crystal, space group, case, functional, remark, result
α-cristobalite SiO2(101) with 4.9 single silanols per nm², -, "Y atom (in C10H10Y; bonded to 10 C, and to 2 O of the surface) of the adsorbed product of the step O-H* + YCp3 → O-Y(C5H5)2* + CpH, coverage 0.61 per nm²", HSE06 ΔSCF on r2SCAN+rVV10 geometries, "its lab check passed, but had no case like this; its calibration, in a metal, may not carry over; the product may have lower forms; less sure for a transition metal in a compound", binding energy Eb of the yttrium 3d5/2 level with respect to the vacuum level of the surface without adsorbates (calibrated to one measured line) 162.40 eV
"Na/InP(110) (single adatom, bare surface)", -, -, transition-state theory on r2SCAN+rVV10, this method missed its lab check on barriers, per-path rate constant for hopping in the direction with the second-lowest barrier at 25 °C 82 s⁻¹; per-path rate constant for hopping in the direction with the second-lowest barrier at 100 °C 11000 s⁻¹; per-path rate constant for hopping in the direction with the second-lowest barrier at 250 °C 3e+06 s⁻¹; per-path rate constant for hopping in the direction with the second-lowest barrier at 400 °C 6.6e+07 s⁻¹
hydroxylated (0001) surface of α-Al₂O₃ with a bridging OH density of 15.3 nm⁻², -, "C atom (in C12H29N3Ta; bonded to 2 H, N and C; one of 4 alike) of the adsorbed product of the step O-H* + Ta(NtBu)(NEt2)3 → O-Ta(NtBu)(NEt2)2* + HNEt2, adsorbed at a surface density of 0.73 × 10¹⁴ per cm²", PBEsol ΔSCF on r2SCAN+rVV10 geometries, "its lab check passed, but had no case like this; the product may have lower forms", binding energy Eb of the carbon 1s level with respect to the vacuum level of the surface without adsorbates (calibrated to one measured line) 289.26 eV
Cu growth on Cu(111) by thermal ALD from Cu(cyclopentadienyl)(P(CH₃)₃) and then CH₃CH₂OH, -, "doses: 10 Pa for 2 s then 100 Pa for 10 s, with 5 s purges", a mean-field microkinetic model on optB88-vdW//rev-vdW-DF2 (worse than guessing on published processes), "this model missed its lab check; the precursor already loosens a ligand as it lands; the model has no sink for the precursor's carbon, so any that stays limits growth; no growth of Cu, with solid C favoured; that may be false, as this functional puts deposition too far uphill; not yet steady", "net GPC (Cu, 400 °C) 0.039 atoms/nm²"
a-GaZnO (Ga:Zn = 5:1), -, "H atom (no metal; nearest O at 2.75 and 2.83 Å; H at 0.746 Å) at an O vacancy with two H 2.3 and 2.4 Å away (charge +1; as H2; the missing O was bonded to 3 Ga; the metals nearest to the vacant site are Ga at 1.7 Å, Ga at 2.6 Å, Ga at 2.8 Å, Ga at 2.9 Å and Ga at 3.4 Å)", LAK on r2SCAN geometries, not checked against measurements; a learned potential made the glass; this form is never the stable one in HSE06, ¹H isotropic hyperfine parameter a 4.2 MHz; principal hyperfine parameter Aii of ¹H (smallest in magnitude) 1.2 MHz; intermediate-magnitude principal value of the ¹H hyperfine tensor 2.7 MHz; ¹H hyperfine coupling tensor principal component (largest in magnitude) 8.6 MHz
clean tantalum (110) surface, -, "ordered monolayer of the phosphonic acid C18H39O3P (R-PO(OH)2 → RPO3* + H2, R = octadecyl), molecules packed at 4.35 per nm², 1 to a cell", rev-vdW-DF2, this kind of calculation missed its lab check; such tilts were far too large, chain tilt θt away from the perpendicular to the surface 37 degrees
an extra Ni atom in amorphous Zr2Al2O7, -, "charge 0, mean over cells", r²SCAN, not checked against measurements; a learned potential made the glass; charge or spin leaves the guest in some cells; an electronic state is unsure, ΔE‡ for 10 Å migration from the lowest-energy site 1.86 eV
o-hafnium dioxide, Pca2₁, "pair made of a Sc-on-Hf substitution and a Ti-on-Hf substitution, charge 0, spin 1/2, about C1 symmetry, nucleus: Ti with 7 O at 1.98 to 2.28 Å, part of the defect, 2.03 Å from the atom with the most spin", HSE, "transition-metal guests' couplings missed their lab check; a lower, rearranged state exists; much of the isotropic part may be the PAW potential's error; the electron may be partly the host's own; the orbital term is left out, and may be large", isotropic HFCC of titanium-47 4.20 MHz
dissociation of adsorbed CH₃CH(CH₃)OH to adsorbed CH₃CH(CH₃)O and H on Ru(0001) with 2.5 preadsorbed acetylacetonate ligands per nm², -, "1.59 nm² cell, acac: acetylacetonate", harmonic transition-state theory on optB88-vdW//rev-vdW-DF2, "the same calculation in rev-vdW-DF2 missed its lab check on clean surfaces' barriers; the barrier may be too high, as the path starts above the reactants' lowest state; any barrier to entering the layer is left out; may be too fast, as any rise to the separated fragments isn't counted", "log10 of the probability of reaction per impinging gas molecule at 300 °C, provided the layer does not block it -1.2"
InAl3P4, P-43m, "Ag on In's site, an ordered alloy", r2SCAN with HSE06 band edges + a polaron self-interaction correction, less sure for a partly filled d or f shell; may be too deep; the host's gap may be too narrow, trap level Et − Ev (1−/2−) 1.41 eV; trap depth Ec − Et (1−/2−) 0.99 eV
Ru(CO)₄ adsorbed on the CH₃-precovered Al-terminated RuAl(100) surface (5.6 CH₃/nm²), -, slab area 1.07 × 10⁻¹⁴ cm² per cell, RPBE//rev-vdW-DF2, "the same calculation in rev-vdW-DF2 missed its lab check on clean surfaces; the layer rearranges into a higher form than its reference, and a lower one may exist; it may split as it lands", change in adsorption energy relative to the clean surface (positive = weaker binding) 2.54 eV
the aqueous cleavage of the Si-P bond of Si(OH)3-PH2 (a cluster model of phosphorus-doped silicon) by HF2⁻, -, "3 further explicit waters, etchant at 1 mol/L, an alternative to the lowest path found, associative path", DLPNO-CCSD(T)/CBS//B3LYP-D4 plus ωB97M-V/SMD solvation, this method missed its lab check, Gibbs energy of activation at 25 °C taken as the largest increase from the reactants or any preceding minimum 50.4 kJ mol⁻¹
V2N, P-31m, "Ca migration by the vacancy mechanism, on V's site, paired with a vacancy of V", r²SCAN, this method missed its lab check, activation energy of diffusion at a fixed vacancy concentration 2.10 eV
nitrogen substituting for oxygen in amorphous indium zinc oxide with In:Zn = 1:2, -, "charge +1, as N bonded to an O, with O bonded to Zn at 2.05 Å, In at 2.10 Å, Zn at 2.10 Å, Zn at 2.43 Å, and N bonded to Zn at 1.96 Å, In at 2.17 Å, In at 2.35 Å", r²SCAN, a learned potential made the glass, "O-N bond length 1.565 angstrom; maximum harmonic wavenumber ν̃_max of the defect atoms, host held fixed 723 1/cm; Bader partial charge on that oxygen -0.93 e; Bader partial charge on that nitrogen -0.89 e"
reaction IrCl(CO)₃* → IrCl(CO)₂* + CO* on the Al/Ir termination of IrAl(110) precovered by C₂H₅ at 3.9 per nm², -, slab area 1.02 × 10⁻¹⁴ cm² per cell, harmonic transition-state theory on r2SCAN+rVV10//rev-vdW-DF2, "the same calculation in rev-vdW-DF2 missed its lab check on clean surfaces' barriers; any barrier to entering the layer is left out; may be too fast, as any rise to the separated fragments isn't counted", "log10 of the probability of reaction per impinging gas molecule at 300 °C, provided the layer does not block it 0.0"
Bi₃SbTe₆, R3̄m, "Sn-on-Te substitution, ordered-alloy host, Wyckoff position 6c, coordinated by 3 Bi atoms (mean bond length 3.07 Å), growth limit most favourable to the defect, Δμ(Sn) = -0.35 eV, Δμ(Te) = -0.22 eV vs. the elemental phases", r2SCAN+rVV10 with HSE06 band edges, not checked against measurements, "formation energy (charge -2, Fermi level at VBM) 2.20 eV; formation energy (EF = Eg/2) 1.50 eV"
hexagonal La2O3, P-3m1, "Hf on La's site next to a vacancy of La, charge +1, spin 1/2, about C1 symmetry, nucleus: La with 7 O at 2.28 to 2.80 Å, 4.0 Å from the atom with the most spin", DD-PBE0 on HSE06 geometries, "a lower, rearranged state exists", local spin population from Voronoi analysis -0.001 electrons
amorphous In-Ga oxide (In:Ga = 1:5), -, "Ga atom (bonded to 5 O; to 6 O without the defect; 2.20 Å from the defect) at an O vacancy holding two H (charge +2; as one H on metal and a hydroxyl; the missing O was bonded to 3 Ga; nearest metals Ga at 1.9 Å, Ga at 2.2 Å, Ga at 2.3 Å, In at 3.5 Å and Ga at 3.7 Å)", HSE06 on r2SCAN geometries, such values missed their lab check; a learned potential made the glass, ⁷¹Ga C_Q 7.8 MHz
polar orthorhombic (Pca21) ZrO2 with La on 3.12% of the cation sites and V on 3.12% of the cation sites, -, "stress-free, one quasi-random Zr30LaVO64 cell, uniform polarization reversal with the polar and spacer layers swapping roles", GGA-PBEsol, the same calculation in r2SCAN+rVV10 missed its lab check; real films switch at far lower fields, "theoretical intrinsic coercivity from the steepest slope of the polarization-reversal path, forward 6.7 MV/cm; ideal coercive field from the steepest point of the switching energy profile, backward 7.6 MV/cm"
"anatase TiO₂:Sb (I41/amd) with Sb_Ti on 3.12% of Ti sites, 9.1×10²⁰ cm⁻³", -, "periodic neutral impurities, r2SCAN lattice of the undoped host, spin-orbit coupling neglected", TASK on r2SCAN geometries, not checked against measurements, "ΔE_VBM (doped minus undoped, host cores aligned) -0.058 eV; spectral weight retained by the valence band edge 99 %; proportion of the VBM wavefunction residing on Sb 0.1 %; dopant-induced CB edge shift (host-core reference) 0.065 eV; spectral weight retained by the conduction band edge 95 %; Sb contribution to the conduction band minimum 0.1 %"
splitting of surface-bound ScI₃ into surface-bound ScI₂ and I on the Al/Sc-terminated (111) face of Al₃Sc already carrying 10.3 adsorbed hydrogen atoms per square nanometer, -, slab area 1.16 × 10⁻¹⁴ cm² per cell, r2SCAN+rVV10//rev-vdW-DF2, "the same calculation in rev-vdW-DF2 missed its lab check on clean surfaces' barriers; the barrier may be too high, as the path starts above the reactants' lowest state; the saddle has no imaginary mode on a rigid slab", "activation energy (Ea) relative to the adsorbed reactant state 0.89 eV; transition-state energy relative to the gas-phase reactant -1.99 eV; transition-state destabilization relative to the clean surface, both energies referenced to the gas (positive = less stable) 0.97 eV"
titanium disilicide (TiSi₂), Fddd, "random substitution of titanium by rhenium, 9% of Ti sites, equivalent to 2.9 per 100 total lattice sites", r2SCAN on PBEsol geometries, -, N(EF) 0.26 states/(eV atom)
gaseous Fe(acac)3, -, name: tris(acetylacetonato)iron, ωB97M-V//ωB97X-D3(BJ), a ground state's spin is unsure; spin-contaminated, energy of the relaxed cation relative to the cation at the neutral geometry -0.43 eV
Ge at the coincidence-site-lattice (CSL) interface of Cu(111) and trigonal Ta₂N(0001) with Ta termination, -, "solute replacing the most compressed Cu atom, one per 0.72 nm², 13:9 surface-cell coincidence, 13.9° rotation, strain on Ta₂N -1.2% and -1.2%", r²SCAN, "not checked against measurements; an idealized interface, with no sites tried inside the Ta2N", "ΔE_seg (bulk Cu substitutional reference, negative = exothermic segregation) -0.22 eV"
a-InGaO (In:Ga = 1:1), -, "O atom (bonded to 1 In and 2 Ga; 3.51 Å from the defect) at an O vacancy (charge +2; the missing O was bonded to 2 In and 2 Ga; nearest metals Ga at 2.0 Å, Ga at 2.1 Å, In at 2.4 Å, In at 2.5 Å and Ga at 3.2 Å)", r²SCAN, "not checked against measurements; a learned potential made the glass; without the cell's charged background, about 0.2 eV higher per unit of positive charge; with the core hole its sign may differ", initial-state chemical shift of the O 1s binding energy from its mean in the defect-free film 0.10 eV; initial-state O 1s core-level binding energy shift relative to the same atom in the defect-free structure 0.13 eV
"NiAl(001)/PbZr₀.₅Ti₀.₅O₃(001)/NiAl(001) capacitor (P4mm film, Ni-terminated electrodes) under short-circuit boundary conditions", -, "17 cation planes thick, ending in PbO, ordered alloy, CsCl-type NiAl strained to fit the film, abrupt single-domain model", PBEsol with a finer k-mesh on r2SCAN+rVV10 geometries, the same calculation in HSE06 missed its lab check, n-type SBH (polarization away from the interface) 1.26 eV; electron Schottky barrier height with polarization pointing toward the interface 0.58 eV; hole barrier height for polarization directed away from the interface 1.14 eV; hole SBH at the interface on the head side of the polarization vector 1.82 eV
a-InGaO (In:Ga = 2:1), -, "In atom (with a share of the trapped electrons; neighbours O at 2.13, 2.19 and 2.40 Å; nearest metal In at 3.12 Å; 4.07 Å from the defect) at an O vacancy holding one H (charge -1; as H on metal; the missing O was bonded to 4 In; nearest metals In at 2.0 Å, In at 2.2 Å, In at 2.4 Å, In at 2.6 Å and Ga at 3.4 Å)", HSE06 ΔSCF on r2SCAN geometries, "not checked against measurements; a learned potential made the glass; it may ionize in a larger cell; metals trap two of the electrons, and in HSE06 such forms are almost never as stable as charge +1; includes a lasting rearrangement of the glass; without the cell's charged background, about 0.2 eV higher per unit of positive charge", ΔBE(In 3d) relative to the In mean in the defect-free film -0.75 eV
diamond-cubic Ge, Fd-3m, "interstitial Ti, at the measured lattice, charge +1, spin 3/2, about Td symmetry, nucleus: Ge with 4 Ge at 2.45 Å, 6.19 Å from the atom with the most spin, mean of 12 alike", r2SCAN on HSE06 geometries, the isotropic part lacks core polarization, ⁷³Ge isotropic HF parameter a -1.59 MHz; ⁷³Ge axial hyperfine parameter b (defined by A∥ = a + 2b) -0.05 MHz
amorphous SiO2 between Mo(110) electrodes with 1.8 more O per nm², -, O atom (bonded to 1 Si at 1.57 Å and 1 Mg at 1.84 Å with an angle of 123°; bonded to the added Mg; 4.6 Å into the amorphous SiO2 from the electrode's outer plane) at Mg on Si's site (3.2 Å into the amorphous SiO2 from the electrode's outer plane) in a stack, r2SCAN ΔSCF, "atoms' shifts narrowly missed their lab check; one small model of the interface; the stack has a lower, rebuilt form; includes a wider rearrangement of the stack; the oxide's binding energies are probably too high", "O 1s CEBE (zero at EF, scale calibrated to one measured line) 530.57 eV"
(011̄2) surface of α-AlF₃ at its hexacoordinate site, -, "ligand transfer F* + B(CH3)3 → CH3* + BF(CH3)2, which hands CH3 to a top Al atom (originally bonded to 6 F), periodic surface cell, 1.92 nm² in area", HSE06-D3(BJ)//r2SCAN+rVV10, not checked against measurements, "binding energy of the reactant on the surface before reaction (negative if bound) -0.63 eV; ΔE_rxn (separated reactants → separated products) 0.45 eV; reaction energy to the adsorbed products, referenced to the separated reactants, excluding desorption -0.71 eV; energy of the desorbed gaseous product relative to its adsorbed state 1.16 eV"
palladium silicide (Pd₂Si), P6̄2m, "free-standing [21̄1̄0] nanowire (d = 0.87 nm), 27 atoms/cell, cell formula Pd₁₈Si₉", PBEsol + non-self-consistent spin-orbit coupling on rescaled r2SCAN geometries, partly reconstructed from the ideal cut, N(EF) 0.273 states/(eV atom)
complex of MoBr₃ with SiBrCl₃ produced in the gas-phase abstraction reaction between MoBr₄ and SiCl₃, -, quartet state, PBE0-D3(BJ)//ωB97X-D3(BJ), not checked against measurements, "H_rel (298 K, separated reactants as zero) -108.9 kJ mol⁻¹"